Calculated properties

According to PBEsol ΔSCF on r2SCAN+rVV10 geometries, an S atom (bonded to H and C, and to Zn of the surface) of intact adsorbed EtSH on fluorinated w-ZnO(10-10), 11.9 F nm⁻² (coverage 0.75 per nm²) (remark: not checked against measurements; the surface is metastable, as it has a lower form; a bond of the surface opens) has a S 2p3/2 XPS chemical shift with respect to gaseous ethanethiol (S bonded to H and C) of 1.51 eV.